Relaxed structures from a DFT study of a regular Si-N bond near the interface of nitrided SiO2 on the polar faces of 4H-SiC

They can include metastable forms and reference structures, such as a clean host or a free molecule. Learned potentials proposed many of the starting structures, and made any amorphous part.

A reaction's end (C83ClH4N13O62Si122), relaxed in r2SCAN:
285
Lattice="11.0972 0 0 -0.4268 11.089 0 -0.4669 -0.38 26.8402" pbc="T T T"
C 7.996 0.69 0.562
C 2.021 2.054 0.709
C 3.277 7.285 0.705
C 0.202 7.943 0.695
C 10.124 2.93 0.799
C 6.337 6.508 0.76
N 4.998 1.37 0.922
C 1.208 5.053 0.863
N 8.368 8.777 0.887
N 5.4 9.56 0.865
N 2.442 10.242 0.939
N 10.538 10.963 0.896
N 7.087 3.599 0.967
N 4.185 4.278 0.97
N 9.243 5.817 1.006
Si 9.727 1.127 1.318
Si 6.675 1.894 1.349
Si 5.021 7.847 1.28
Si 1.985 8.545 1.34
Si 10.038 9.282 1.297
Si 7.099 9.998 1.258
Si 1.57 0.318 1.356
Si 3.751 2.581 1.359
Si 0.757 3.326 1.424
Si 8.769 4.128 1.428
Si 5.834 4.769 1.433
Si 2.937 5.508 1.426
Si 8.042 7.069 1.406
Si 4.131 10.751 1.359
Si -0.167 6.243 1.468
C 1.567 0.371 3.245
C 9.675 1.126 3.216
C 6.698 1.848 3.238
C 4.982 7.765 3.195
C 1.98 8.491 3.232
C 10.114 9.232 3.209
C 7.117 10.019 3.184
C 4.13 10.725 3.245
C 3.701 2.584 3.254
C 0.735 3.326 3.289
C 8.819 4.08 3.294
C 5.844 4.82 3.297
C 2.87 5.556 3.292
C -0.131 6.279 3.316
C 7.969 7.049 3.277
Si 8.825 10.478 3.843
Si 6.264 0.131 3.873
Si 3.275 0.862 3.886
Si 0.289 1.597 3.882
Si 8.394 2.345 3.884
Si 5.414 3.082 3.893
Si 2.442 3.821 3.909
Si 10.534 4.553 3.918
Si 7.544 5.32 3.916
Si 4.571 6.055 3.9
Si 1.579 6.779 3.906
Si 9.677 7.53 3.903
Si 6.686 8.288 3.857
Si 3.698 8.998 3.861
Si 0.709 9.732 3.871
C 8.818 10.47 5.747
C 6.258 0.129 5.772
C 3.274 0.865 5.779
C 0.284 1.599 5.771
C 8.394 2.342 5.775
C 5.414 3.086 5.78
C 2.431 3.826 5.79
C 10.531 4.56 5.795
C 7.538 5.316 5.795
C 4.562 6.055 5.787
C 1.571 6.781 5.793
C 9.67 7.528 5.786
C 6.676 8.272 5.763
C 3.694 8.995 5.768
C 0.71 9.727 5.767
Si 1.565 0.362 6.388
Si 9.671 1.101 6.381
Si 6.687 1.851 6.404
Si 3.71 2.593 6.402
Si 0.718 3.327 6.399
Si 8.813 4.076 6.396
Si 5.832 4.816 6.413
Si 2.859 5.554 6.409
Si -0.146 6.295 6.402
Si 7.959 7.04 6.41
Si 4.976 7.775 6.411
Si 1.99 8.504 6.415
Si 10.099 9.248 6.401
Si 7.109 9.988 6.395
Si 4.124 10.72 6.404
C 1.563 0.356 8.265
C 9.665 1.094 8.257
C 6.68 1.854 8.291
C 3.711 2.597 8.28
C 0.714 3.33 8.278
C 8.801 4.082 8.267
C 5.822 4.814 8.302
C 2.857 5.554 8.288
C -0.155 6.3 8.276
C 7.957 7.036 8.302
C 4.969 7.767 8.304
C 1.985 8.501 8.313
C 10.097 9.25 8.293
C 7.102 9.983 8.287
C 4.118 10.718 8.3
Si 10.067 2.83 8.847
Si -0.139 -0.114 8.915
Si 7.957 0.619 8.913
Si 4.971 1.358 8.928
Si 2.013 2.07 8.872
Si 7.102 3.584 8.921
Si 4.12 4.319 8.945
Si 1.142 5.091 8.88
Si 9.245 5.798 8.921
Si 6.248 6.537 8.94
Si 0.27 8.013 8.941
Si 8.388 8.763 8.926
Si 5.395 9.484 8.938
Si 2.407 10.226 8.942
Si 3.265 7.269 8.954
C 2.02 2.06 10.73
C 10.054 2.828 10.691
C 1.141 5.105 10.74
C -0.136 -0.105 10.814
C 7.948 0.621 10.804
C 4.959 1.359 10.824
C 7.101 3.587 10.812
C 9.245 5.795 10.822
C 6.247 6.535 10.839
C 0.254 8.009 10.85
C 8.387 8.771 10.818
C 5.383 9.471 10.84
C 4.118 4.321 10.861
C 3.252 7.259 10.866
C 2.397 10.22 10.851
Si 0.706 3.329 11.117
Si 9.667 1.129 11.394
Si 6.665 1.863 11.426
Si 8.826 4.055 11.407
Si 7.964 7.041 11.43
Si 7.089 9.987 11.44
Si 1.563 0.387 11.48
Si 3.672 2.593 11.46
Si 5.838 4.813 11.485
Si 2.814 5.531 11.501
Si -0.146 6.269 11.484
Si 4.957 7.739 11.5
Si 1.958 8.489 11.483
Si 10.092 9.275 11.456
Si 4.11 10.718 11.453
C 0.705 3.322 12.835
C 9.665 1.146 13.273
C 6.644 1.871 13.296
C 8.846 4.038 13.308
C 7.974 7.056 13.294
C 7.078 9.993 13.326
C 4.106 10.708 13.341
C 3.651 2.606 13.384
C 5.881 4.822 13.411
C -0.157 6.24 13.447
C 4.935 7.707 13.431
C 1.94 8.487 13.366
C 10.087 9.31 13.358
C 1.557 0.415 13.463
C 2.787 5.488 13.463
Si 0.272 1.804 13.815
Si 10.643 4.352 13.849
Si 6.229 0.144 13.931
Si 8.37 2.346 13.891
Si 2.146 3.712 13.874
Si 7.652 5.331 13.923
Si 9.657 7.586 13.943
Si 3.656 8.984 13.93
Si 8.773 10.539 13.915
Si 3.3 0.879 14.006
Si 5.396 3.115 13.999
Si 6.672 8.253 13.97
Si 0.687 9.754 14.048
Si 4.526 5.94 14.095
Si 1.541 6.748 14.102
C 0.392 3.165 15.122
O 8.368 2.182 15.533
O 8.026 5.465 15.526
H 6.701 8.252 15.451
O 3.629 0.961 15.632
O 3.469 9.004 15.555
O 8.55 10.735 15.556
N 6.297 0.379 15.677
O 4.58 5.634 15.741
N 9.514 7.81 15.65
N 5.388 3.071 15.775
N 0.71 9.506 15.8
N 1.634 6.899 15.868
Si 7.918 0.745 16.174
H 0.153 3.057 16.171
Si 5.059 1.421 16.296
Si 2.105 8.534 16.299
Si 9.041 6.353 16.428
O 10.399 5.48 16.727
Si -0.628 8.823 16.685
Si 5.178 4.484 16.763
Cl 1.97 4.068 16.973
Si 0.655 6.291 17.201
O 6.322 5.27 17.602
O 0.031 7.739 17.706
O 7.925 0.886 17.753
O 8.34 6.851 17.772
O 2.541 8.584 17.837
O 9.78 9.768 17.815
O 4.948 1.4 17.92
H 2.546 4.527 18.028
O 4.371 3.915 18.098
Si 6.984 6.418 18.511
O 1.175 5.86 18.718
O 6.05 7.731 18.683
O 0.426 0.691 18.785
Si 4.206 2.497 18.868
O 2.655 2.072 19.076
Si 10.095 10.555 19.186
Si 7.696 0.448 19.284
Si 2.524 8.958 19.393
O 6.132 10.375 19.381
O 2.221 10.54 19.51
Si 1.809 0.828 19.627
O 9.116 -0.091 19.787
Si 5.614 8.869 19.751
O 7.482 5.848 19.933
O 4.022 8.79 19.956
O 7.48 1.808 20.131
Si 0.678 6.559 20.106
O 10.142 6.373 20.186
O 1.472 7.991 20.172
O 4.799 2.627 20.336
O -0.322 9.872 20.527
Si 8.84 5.579 20.773
O 9.007 3.95 20.861
O 1.388 0.953 21.204
O 6.257 8.447 21.168
Si 8.018 2.751 21.349
O 1.193 5.762 21.42
Si 0.234 10.708 21.824
Si 5.269 2.587 21.864
O 6.663 3.406 21.98
O 7.614 10.446 22.14
O 5.611 1.065 22.286
O 8.573 6.132 22.254
O 8.76 1.848 22.476
Si 6.645 9.216 22.519
O 10.548 -0.011 22.803
O 4.087 3.101 22.82
O 1.312 9.937 22.762
Si 8.999 0.33 22.996
Si 1.315 5.802 23.019
O 5.353 9.781 23.306
O 1.883 4.371 23.481
Si 7.734 6.625 23.516
O 2.367 6.936 23.474
O 7.405 8.192 23.467
Si 5.324 0.203 23.616
O 6.375 5.758 23.665
O -0.078 6.109 23.767
O 3.748 0.231 23.861
Si 3.214 3.671 24.045
Si 2.053 10.375 24.141
O 8.614 0.012 24.556
O 4.188 4.718 24.801
Si 5.294 5.891 24.847
O 8.631 6.516 24.834
O 4.594 7.352 24.759
Si 2.994 7.548 24.819
O 6.123 0.818 24.896
O 2.572 9.083 24.936
O 1.517 0.149 25.099
O 2.643 2.557 25.071
Si 10.124 6.039 25.112
O -0.058 2.155 25.202
O 8.265 2.353 25.35
Si 7.617 0.845 25.543
O 9.975 4.456 25.469
Si 1.423 1.661 25.674
Si 9.729 2.899 25.822
O 2.501 6.718 26.13
O -0.294 7.141 26.128
O 6.146 5.857 26.213
H 0.787 4.679 26.613

A reaction's end (C83ClH4N13O62Si122), relaxed in r2SCAN:
285
Lattice="11.0972 0 0 -0.4268 11.089 0 -0.4669 -0.38 26.8402" pbc="T T T"
C 7.981 0.701 0.543
C 2.025 2.059 0.709
C 6.339 6.516 0.749
C 3.285 7.289 0.69
C 0.208 7.947 0.678
C 10.127 2.939 0.792
N 5.003 1.378 0.92
C 1.214 5.058 0.859
N 8.373 8.787 0.883
N 5.404 9.567 0.863
N 2.448 10.25 0.937
N 10.541 10.971 0.893
N 7.093 3.608 0.967
N 4.191 4.285 0.968
N 9.249 5.824 1.002
Si 9.726 1.135 1.304
Si 6.679 1.903 1.347
Si 5.026 7.853 1.276
Si 1.993 8.551 1.327
Si 10.045 9.288 1.288
Si 7.101 10.008 1.251
Si 1.575 0.325 1.356
Si 3.756 2.589 1.357
Si 0.762 3.332 1.42
Si 8.775 4.136 1.425
Si 5.84 4.778 1.431
Si 2.943 5.515 1.421
Si 8.047 7.076 1.398
Si 4.137 10.759 1.357
Si -0.16 6.25 1.46
C 1.576 0.38 3.246
C 9.682 1.135 3.209
C 6.708 1.858 3.239
C 4.992 7.774 3.194
C 1.991 8.498 3.224
C 10.125 9.24 3.204
C 7.127 10.03 3.182
C 4.141 10.735 3.245
C 3.711 2.593 3.254
C 0.744 3.335 3.287
C 8.83 4.089 3.294
C 5.854 4.83 3.297
C 2.881 5.565 3.29
C -0.12 6.289 3.312
C 7.979 7.058 3.274
Si 8.836 10.488 3.84
Si 6.275 0.142 3.873
Si 3.286 0.871 3.886
Si 0.298 1.606 3.88
Si 8.406 2.355 3.884
Si 5.425 3.091 3.894
Si 2.452 3.83 3.908
Si 10.546 4.563 3.917
Si 7.556 5.33 3.916
Si 4.582 6.064 3.9
Si 1.59 6.788 3.902
Si 9.689 7.54 3.9
Si 6.698 8.299 3.855
Si 3.709 9.008 3.858
Si 0.72 9.74 3.868
C 8.835 10.483 5.749
C 6.275 0.141 5.776
C 3.289 0.876 5.782
C 0.299 1.61 5.773
C 8.411 2.354 5.779
C 5.431 3.096 5.784
C 2.446 3.837 5.792
C 10.547 4.572 5.797
C 7.556 5.327 5.798
C 4.579 6.066 5.788
C 1.586 6.794 5.793
C 9.687 7.54 5.787
C 6.694 8.285 5.765
C 3.71 9.007 5.768
C 0.726 9.739 5.767
Si 1.58 0.374 6.392
Si 9.689 1.113 6.388
Si 6.706 1.863 6.41
Si 3.726 2.603 6.405
Si 0.734 3.338 6.403
Si 8.832 4.087 6.402
Si 5.851 4.827 6.416
Si 2.875 5.566 6.41
Si -0.129 6.307 6.405
Si 7.978 7.053 6.412
Si 4.993 7.787 6.411
Si 2.007 8.516 6.415
Si 10.116 9.261 6.404
Si 7.128 10.002 6.399
Si 4.14 10.733 6.405
C 1.583 0.371 8.274
C 9.689 1.11 8.269
C 6.706 1.868 8.302
C 3.732 2.609 8.286
C 0.735 3.343 8.285
C 8.827 4.094 8.276
C 5.848 4.827 8.306
C 2.877 5.568 8.29
C -0.134 6.314 8.284
C 7.98 7.05 8.307
C 4.992 7.783 8.305
C 2.005 8.517 8.315
C 10.118 9.266 8.3
C 7.126 10 8.296
C 4.139 10.733 8.304
Si -0.118 -0.099 8.928
Si 7.986 0.635 8.929
Si 4.997 1.373 8.934
Si 2.034 2.086 8.883
Si 10.093 2.844 8.864
Si 7.131 3.599 8.933
Si 4.144 4.333 8.944
Si 1.163 5.101 8.887
Si 9.268 5.81 8.93
Si 6.271 6.553 8.94
Si 0.291 8.028 8.946
Si 8.411 8.778 8.934
Si 5.419 9.501 8.94
Si 2.429 10.242 8.947
Si 3.287 7.286 8.952
C 2.044 2.078 10.746
C 10.086 2.843 10.716
C -0.111 -0.088 10.836
C 7.988 0.641 10.829
C 4.994 1.375 10.831
C 7.139 3.606 10.83
C 1.165 5.115 10.751
C 9.272 5.808 10.836
C 6.273 6.553 10.838
C 8.413 8.786 10.829
C 5.412 9.492 10.842
C 4.146 4.337 10.855
C 3.278 7.28 10.861
C 0.279 8.027 10.857
C 2.422 10.239 10.859
Si 0.732 3.343 11.153
Si 9.708 1.151 11.438
Si 6.701 1.881 11.442
Si 8.867 4.07 11.442
Si 7.988 7.055 11.436
Si 1.589 0.404 11.497
Si 3.705 2.609 11.46
Si 5.865 4.83 11.479
Si 2.845 5.55 11.491
Si -0.119 6.287 11.491
Si 4.984 7.761 11.494
Si 1.984 8.507 11.486
Si 10.117 9.289 11.471
Si 7.118 10.006 11.451
Si 4.138 10.736 11.457
C 0.733 3.34 12.878
C 9.725 1.179 13.344
C 6.687 1.893 13.315
C 7.996 7.066 13.302
C 7.107 10.016 13.339
C 4.134 10.725 13.345
C 3.69 2.621 13.371
C 8.904 4.055 13.369
C 5.905 4.841 13.396
C 2.826 5.516 13.432
C 4.964 7.734 13.421
C 1.966 8.503 13.372
C 10.109 9.324 13.379
C 1.591 0.428 13.488
C -0.123 6.268 13.451
Si 6.25 0.167 13.939
Si 0.363 1.849 13.901
Si 8.407 2.362 13.938
Si 2.215 3.747 13.891
Si -0.366 4.397 13.91
Si 7.663 5.34 13.927
Si 3.681 9.001 13.932
Si 8.801 10.558 13.945
Si 3.332 0.899 14.005
Si 5.423 3.136 13.993
Si 9.674 7.598 13.956
Si 6.696 8.272 13.975
Si 4.552 5.972 14.062
Si 1.576 6.756 14.09
Si 0.71 9.76 14.069
C 0.749 3.306 15.199
O 7.963 5.459 15.543
H 6.708 8.266 15.456
O 3.629 0.981 15.633
O 8.388 2.175 15.594
O 3.48 8.996 15.557
O 8.544 10.731 15.584
N 6.284 0.406 15.683
O 4.557 5.684 15.704
N 9.481 7.808 15.664
N 5.38 3.107 15.755
N 0.712 9.461 15.819
N 1.667 6.847 15.869
Si 7.897 0.721 16.207
Si 5.05 1.469 16.297
H 0.75 3.283 16.288
Si 2.126 8.5 16.304
Si 9.01 6.334 16.417
O 10.415 5.497 16.599
Si 5.022 4.5 16.739
Si 10.452 8.797 16.7
H 9.429 2.98 17.108
Si 0.638 6.294 17.166
O 6.145 5.17 17.709
O 0.031 7.709 17.717
O 7.854 0.812 17.784
O 3.927 3.935 17.84
O 8.293 6.722 17.779
O 2.562 8.544 17.835
O 9.69 9.664 17.841
O 4.907 1.516 17.915
Cl 9.802 3.175 18.329
Si 6.931 6.313 18.535
O 1.17 5.681 18.592
O 0.429 0.502 18.739
O 6.058 7.669 18.703
Si 4.016 2.597 18.769
O 2.544 1.988 19.02
Si 10.047 10.448 19.209
Si 7.657 0.403 19.327
Si 2.522 8.858 19.405
O 6.105 10.314 19.423
Si 1.777 0.715 19.609
O 2.218 10.437 19.573
O 9.095 -0.121 19.81
Si 5.606 8.796 19.776
O 7.466 5.743 19.94
Si 0.704 6.376 20.026
O 4.014 8.683 19.979
O 10.164 6.213 20.14
O 1.468 7.83 20.1
O 7.423 1.76 20.175
O 4.669 2.835 20.218
O -0.37 9.768 20.556
Si 8.826 5.535 20.796
O 8.952 3.924 21.046
O 1.325 0.885 21.172
O 6.255 8.375 21.191
Si 7.929 2.713 21.405
O 1.219 5.638 21.382
Si 5.133 2.618 21.749
Si 0.189 10.65 21.826
O 6.55 3.375 21.963
O 5.424 1.068 22.143
O 8.563 6.263 22.206
O 7.58 10.402 22.153
O 8.653 1.801 22.535
Si 6.591 9.188 22.531
O 3.968 3.112 22.741
O 10.508 -0.03 22.796
O 1.275 9.909 22.778
Si 8.959 0.286 23.013
Si 1.295 5.774 22.988
O 5.277 9.805 23.231
O 2.34 6.921 23.438
Si 5.267 0.237 23.523
Si 7.724 6.644 23.511
O 7.306 8.193 23.544
O 1.828 4.37 23.556
O 6.404 5.715 23.659
O -0.104 6.116 23.715
O 3.709 0.236 23.87
Si 3.183 3.656 24.034
Si 2.032 10.358 24.147
O 8.603 -0.025 24.579
O 4.585 7.314 24.683
O 6.133 0.86 24.766
O 4.208 4.672 24.768
Si 5.298 5.86 24.818
O 8.639 6.525 24.816
Si 2.989 7.523 24.781
O 2.571 9.059 24.921
O 1.498 0.125 25.117
O 2.648 2.53 25.067
Si 10.131 6.041 25.085
O -0.057 2.15 25.2
O 8.269 2.35 25.341
Si 7.592 0.852 25.508
O 9.983 4.459 25.452
Si 1.421 1.647 25.673
Si 9.731 2.902 25.811
O 2.527 6.701 26.113
O -0.28 7.137 26.108
O 6.129 5.864 26.2
H 0.792 4.683 26.609

A reaction's end (C83ClH4N13O62Si122), relaxed in r2SCAN:
285
Lattice="11.0972 0 0 -0.4268 11.089 0 -0.4669 -0.38 26.8402" pbc="T T T"
C 7.999 0.694 0.562
C 2.022 2.062 0.711
C 3.275 7.292 0.719
C 0.199 7.955 0.716
C 10.125 2.935 0.803
C 6.337 6.514 0.769
N 5.002 1.375 0.921
C 1.21 5.061 0.863
N 8.373 8.784 0.89
N 5.404 9.566 0.866
N 2.445 10.248 0.943
N 10.541 10.97 0.9
N 7.091 3.606 0.97
N 4.189 4.285 0.971
N 9.248 5.825 1.011
Si 9.73 1.132 1.319
Si 6.679 1.899 1.348
Si 5.023 7.853 1.282
Si 1.987 8.553 1.35
Si 10.041 9.291 1.309
Si 7.103 10.004 1.258
Si 1.574 0.324 1.356
Si 3.755 2.587 1.357
Si 0.759 3.333 1.423
Si 8.772 4.134 1.431
Si 5.838 4.774 1.438
Si 2.939 5.513 1.429
Si 8.046 7.076 1.407
Si 4.136 10.756 1.358
Si -0.162 6.251 1.476
C 1.573 0.376 3.245
C 9.681 1.13 3.216
C 6.706 1.852 3.237
C 4.988 7.77 3.196
C 1.986 8.497 3.238
C 10.118 9.239 3.215
C 7.124 10.024 3.183
C 4.138 10.729 3.244
C 3.708 2.588 3.252
C 0.741 3.331 3.288
C 8.826 4.085 3.295
C 5.851 4.823 3.3
C 2.877 5.56 3.293
C -0.124 6.283 3.321
C 7.976 7.054 3.278
Si 8.831 10.484 3.844
Si 6.272 0.136 3.87
Si 3.283 0.866 3.882
Si 0.297 1.602 3.879
Si 8.402 2.349 3.882
Si 5.421 3.084 3.891
Si 2.449 3.824 3.906
Si 10.542 4.556 3.918
Si 7.551 5.325 3.916
Si 4.578 6.059 3.899
Si 1.586 6.783 3.906
Si 9.684 7.535 3.903
Si 6.694 8.293 3.855
Si 3.706 9.003 3.86
Si 0.716 9.738 3.872
C 8.829 10.473 5.746
C 6.271 0.131 5.769
C 3.285 0.867 5.775
C 0.295 1.601 5.767
C 8.406 2.345 5.772
C 5.426 3.087 5.777
C 2.442 3.828 5.786
C 10.543 4.562 5.793
C 7.551 5.319 5.793
C 4.575 6.057 5.783
C 1.583 6.784 5.791
C 9.682 7.53 5.785
C 6.689 8.275 5.761
C 3.707 8.998 5.765
C 0.721 9.73 5.766
Si 1.576 0.365 6.382
Si 9.683 1.103 6.378
Si 6.7 1.853 6.4
Si 3.722 2.594 6.396
Si 0.73 3.328 6.394
Si 8.826 4.078 6.392
Si 5.846 4.817 6.408
Si 2.872 5.556 6.402
Si -0.134 6.297 6.397
Si 7.972 7.043 6.406
Si 4.989 7.777 6.405
Si 2.003 8.506 6.409
Si 10.111 9.251 6.398
Si 7.122 9.991 6.392
Si 4.137 10.723 6.397
C 1.578 0.358 8.258
C 9.681 1.094 8.254
C 6.698 1.855 8.286
C 3.727 2.597 8.271
C 0.73 3.329 8.272
C 8.819 4.082 8.262
C 5.841 4.814 8.295
C 2.874 5.553 8.279
C -0.139 6.301 8.271
C 7.974 7.036 8.298
C 4.987 7.768 8.296
C 2.001 8.502 8.305
C 10.112 9.251 8.289
C 7.119 9.984 8.283
C 4.136 10.72 8.291
Si 10.084 2.829 8.842
Si -0.123 -0.115 8.91
Si 7.975 0.619 8.909
Si 4.99 1.361 8.919
Si 2.031 2.07 8.864
Si 7.122 3.584 8.915
Si 4.139 4.318 8.932
Si 1.159 5.09 8.869
Si 9.262 5.797 8.915
Si 6.266 6.537 8.931
Si 3.284 7.269 8.939
Si 0.286 8.014 8.931
Si 8.405 8.763 8.922
Si 5.414 9.486 8.928
Si 2.426 10.23 8.926
C 2.041 2.057 10.721
C 10.073 2.823 10.685
C 1.162 5.101 10.726
C -0.117 -0.109 10.811
C 7.969 0.619 10.8
C 4.982 1.362 10.812
C 7.128 3.587 10.806
C 4.142 4.317 10.844
C 9.267 5.792 10.816
C 6.269 6.533 10.829
C 3.275 7.257 10.847
C 0.276 8.009 10.839
C 8.408 8.768 10.815
C 5.406 9.472 10.829
C 2.421 10.226 10.829
Si 0.725 3.326 11.105
Si 9.688 1.126 11.393
Si 6.688 1.863 11.418
Si 8.854 4.051 11.408
Si 7.986 7.037 11.425
Si 1.986 8.499 11.445
Si 7.111 9.986 11.435
Si 4.135 10.723 11.434
Si 1.585 0.383 11.468
Si 3.692 2.592 11.451
Si 5.862 4.809 11.467
Si 2.84 5.523 11.475
Si -0.124 6.266 11.466
Si 4.98 7.74 11.481
Si 10.112 9.27 11.454
C 0.724 3.313 12.82
C 9.689 1.138 13.275
C 6.67 1.872 13.287
C 8.882 4.034 13.315
C 7.997 7.046 13.29
C 1.976 8.503 13.32
C 7.102 9.99 13.322
C 4.133 10.715 13.318
C 3.67 2.605 13.368
C 5.908 4.813 13.388
C 2.818 5.48 13.425
C -0.125 6.239 13.432
C 4.961 7.708 13.411
C 10.107 9.296 13.364
C 1.582 0.401 13.452
Si 0.304 1.794 13.806
Si 6.252 0.148 13.921
Si 8.396 2.342 13.891
Si 2.155 3.695 13.892
Si -0.407 4.335 13.861
Si 7.672 5.319 13.918
Si 9.677 7.568 13.943
Si 3.691 8.997 13.901
Si 8.795 10.534 13.924
Si 3.323 0.88 13.987
Si 5.413 3.111 13.988
Si 4.563 5.937 14.048
Si 1.583 6.768 13.976
Si 6.697 8.249 13.962
Si 0.712 9.738 14.028
C 0.532 3.147 15.109
H 6.718 8.245 15.444
O 8.387 2.178 15.53
O 8.007 5.442 15.525
O 3.516 9.047 15.531
O 3.641 0.957 15.612
O 8.564 10.727 15.563
N 6.309 0.384 15.662
O 4.586 5.653 15.702
N 9.543 7.745 15.654
N 5.391 3.08 15.759
N 1.832 6.886 15.79
N 0.746 9.419 15.779
H 2.697 6.353 15.93
Si 7.928 0.743 16.168
H 0.417 3.058 16.178
Si 5.066 1.425 16.285
Si 2.173 8.567 16.299
Si 9.055 6.288 16.432
O 10.397 5.388 16.683
Si -0.55 8.685 16.693
Si 5.154 4.487 16.762
Cl 2.087 4.434 16.986
Si 0.71 6.002 17.298
O 6.28 5.317 17.588
O 0.196 7.572 17.605
O 7.922 0.88 17.746
O 8.368 6.785 17.787
O 2.634 8.518 17.823
O 4.933 1.381 17.901
O 9.878 9.589 17.858
O 4.386 3.881 18.078
Si 6.971 6.436 18.508
O 6.066 7.776 18.655
O 0.356 0.635 18.778
Si 4.146 2.478 18.826
O 0.934 5.682 18.898
O 2.597 2.02 18.956
Si 10.078 10.464 19.196
Si 7.672 0.42 19.267
Si 2.515 8.911 19.381
O 6.06 10.4 19.369
O 2.166 10.486 19.427
Si 1.773 0.789 19.562
O 9.058 -0.234 19.728
Si 5.593 8.881 19.746
O 7.413 5.89 19.958
O 4.002 8.769 19.984
O 7.501 1.779 20.121
O 1.438 7.952 20.125
Si 0.571 6.555 20.186
O 4.693 2.558 20.322
O 10.029 6.499 20.299
O -0.345 9.847 20.569
O 8.954 3.974 20.829
Si 8.765 5.606 20.808
O 1.413 0.93 21.154
O 6.266 8.475 21.153
Si 7.978 2.767 21.325
O 1.101 5.796 21.505
Si 5.205 2.591 21.835
Si 0.231 10.728 21.823
O 6.598 3.421 21.904
O 7.621 10.468 22.144
O 5.582 1.089 22.3
O 8.507 6.06 22.32
O 8.707 1.889 22.485
Si 6.649 9.236 22.51
O 10.548 0.078 22.78
O 4.042 3.136 22.804
O 1.291 9.955 22.779
Si 8.992 0.373 22.992
Si 1.265 5.824 23.087
O 5.351 9.795 23.294
O 1.829 4.388 23.539
O 2.344 6.946 23.51
O 7.397 8.201 23.457
Si 5.315 0.212 23.62
Si 7.689 6.63 23.555
O 6.319 5.777 23.683
O -0.124 6.153 23.821
O 3.74 0.231 23.881
Si 3.181 3.685 24.048
Si 2.038 10.387 24.156
O 8.624 0.035 24.554
O 4.148 4.73 24.816
O 4.569 7.37 24.811
Si 2.969 7.565 24.848
O 6.122 0.815 24.901
Si 5.253 5.899 24.873
O 8.574 6.535 24.885
O 2.548 9.098 24.959
O 1.496 0.159 25.11
O 2.641 2.552 25.07
O -0.063 2.179 25.206
Si 10.072 6.059 25.154
O 8.255 2.365 25.361
Si 7.617 0.852 25.544
O 9.945 4.471 25.486
Si 1.414 1.672 25.677
Si 9.719 2.911 25.828
O 6.125 5.844 26.224
O 2.468 6.731 26.151
O -0.324 7.16 26.154
H 0.785 4.691 26.613
